Calculated properties

* ordered Mg$_{0.25}$Cd$_{0.75}$ZnZr in I4mm: AM05 (remark: doubtful: it includes the strain energy of another functional's geometry) enthalpy of formation -0.12 eV per atom
* CsAgH4N2 in Pm: DFT (PBEsol) enthalpy of formation -0.08 eV per atom
* ordered GeTeS$_{0.25}$Se$_{0.75}$ in Cm: rVV10 enthalpy of formation -0.06 eV per atom
* CuZr$_{2}$Sb$_{3}$ in P$\bar{4}$m2: HSE06 hybrid DFT (remark: doubtful: it includes the strain energy of another functional's geometry) enthalpy of formation -0.58 eV per atom
* MgScInS$_{4}$ in Imma: r2SCAN meta-GGA enthalpy of formation -1.57 eV per atom
* Ti$_{3}$S in R$\bar{3}$c: optB88-vdW (remark: doubtful: it includes the strain energy of another functional's geometry) enthalpy of formation -0.64 eV per atom
* MgZrAuPd in F-43m: MS-PBEl enthalpy of formation -0.73 eV per atom
* Mo2P3 in P-6m2: PET-MAD-S 1.6 (machine-learned potential) enthalpy of formation -0.60 eV per atom
* Sn$_{3}$Se$_{4}$ in C2/m: AM05 (remark: doubtful: it includes the strain energy of another functional's geometry) enthalpy of formation -0.40 eV per atom
* RbH2PO3S in Cm: TPSS (remark: doubtful: it includes the strain energy of another functional's geometry) enthalpy of formation -1.49 eV per atom
* NbRu$_{5}$ in P$\bar{6}$2m: PET-OMAD-S (machine-learned potential) enthalpy of formation -0.05 eV per atom
* LaMg$_{6}$Al$_{2}$ in P4/mmm: PET-MAD-S 1.6 (machine-learned potential) enthalpy of formation -0.17 eV per atom
* Bi$_{2}$S$_{2}$Se in R3m: r²SCAN+rVV10 enthalpy of formation -0.47 eV per atom
* BaMgTl$_{3}$ in I$\bar{4}$m2: HSE06 hybrid DFT enthalpy of formation -0.30 eV per atom
* V$_{3}$S$_{2}$ in I4/mmm: HSE06 hybrid DFT (remark: doubtful: it includes the strain energy of another functional's geometry) enthalpy of formation -0.83 eV per atom
* Ru$_{2}$PtAl$_{3}$ in Cmmm: DFT-LDA (remark: doubtful: it includes the strain energy of another functional's geometry) enthalpy of formation -0.88 eV per atom
* Pt$_{2}$CuAl in Fm$\bar{3}$m: PET-MAD-S 1.6 (machine-learned potential) enthalpy of formation -0.72 eV per atom
* HgZn3STe3 in R3m: DFT (PBEsol) enthalpy of formation -0.36 eV per atom
* GaAsSSe$_{3}$ in P1: PET-OMat-S+D3(BJ) (machine-learned potential) enthalpy of formation -0.22 eV per atom
* ordered In$_{0.25}$Ga$_{0.75}$P in Amm2: MS-B86bl (remark: doubtful: it includes the strain energy of another functional's geometry) enthalpy of formation -0.33 eV per atom
* HfCoCuSi$_{2}$ in I$\bar{4}$m2: AM05 enthalpy of formation -0.64 eV per atom
* ordered Cd$_{0.5}$Zn$_{0.5}$Te in R3m: MACE-MPA-0 (machine-learned potential) enthalpy of formation -0.48 eV per atom
* RbLiZnS2 in C2/c: PET-OMat-S+D3(BJ) (machine-learned potential) enthalpy of formation -1.20 eV per atom
* ordered Cs$_{0.5}$K$_{0.5}$CdCl$_{2}$Br in I4/mmm: GAM enthalpy of formation -1.41 eV per atom